Simulation summary

Compound & Symmetry & Theory & Largest screened d-shell local moment in the paramagnetic phase [μB] & Largest equal-time local magnetic moment of any d shell [μB] \\
\hline
Cl6CsMnY & #149 & PBEsol+DMFT & 4.878 & 4.890 \\